- 4H-SiC sample with 10^19.6 aluminum impurity atoms per cubic centimeter, grown at an anion share of 0.8 and a temperature of 2200 °C: VASP (PBEsol with hybrid band edges) log₁₀ of the free-hole density nh in cm⁻³ 17.17, acceptor level EA 0.354 eV, dopant supersaturation -0.595 eV
- Nb-doped WS2 (10^20.65 cm⁻³) grown at 1100 °C with an anion share of 0.6: VASP (PBEsol) log₁₀ of the free-hole density nh in cm⁻³ 20.65, acceptor level EA 0.110 eV, log10 of the solid solubility limit in atoms/cm³ 20.82, dopant supersaturation -0.132 eV
- Li-doped ZnTe (10^17.4 cm⁻³) grown at 420 °C with an anion share of 0.2: VASP (PBEsol with hybrid band edges) log₁₀ of the free-hole density nh in cm⁻³ 14.62, compensating charge density (log10 of the value in cm⁻³) 17.08, dopant supersaturation -0.205 eV
- Ge, doped with 10^20.58 cm⁻³ Ga, grown at 900 °C: HSE (25% exact exchange in Si, 33% in Ge) defect energies with mass action log₁₀ of the free-hole density nh in cm⁻³ 20.58, log10 of the solid solubility limit in atoms/cm³ 20.72
- GaAs, doped with 10^16.9 cm⁻³ Zn, grown at 1000 °C with anion share 0.6: VASP (PBEsol with hybrid band edges) log₁₀ of the free-hole density nh in cm⁻³ 16.86, compensating charge density (log10 of the value in cm⁻³) 15.82, log10 of the solid solubility limit in atoms/cm³ 20.44, dopant supersaturation -1.64 eV
- GaP, doped with 10^18.8 cm⁻³ Zn, grown at 1000 °C with anion share 0.45 and 10^−1 bar of hydrogen, annealed at 550 °C: VASP (PBEsol with hybrid band edges) log₁₀ of the free-hole density nh in cm⁻³ 18.71, acceptor level EA 0.0451 eV, compensating charge density (log10 of the value in cm⁻³) 16.46, dopant supersaturation -0.415 eV
- Be-doped GaAs (10^18.45 cm⁻³) grown at 600 °C with an anion share of 1: VASP (PBEsol with hybrid band edges) log₁₀ of the free-hole density nh in cm⁻³ 18.43, compensating charge density (log10 of the value in cm⁻³) 17.02, dopant supersaturation -0.302 eV